IrSc<sub>2</sub>O<sub>6</sub> in P321 by r2SCAN meta-GGA => E<sub>f</sub> -2.44 eV/atom